Simulation summary

| formula | symmetry | method | density of states within about 0.4 eV of the Fermi energy [states/eV per atom] |
|---|---|---|---|
| TiHfN | No. 65 | optB88-vdW | 0.497 |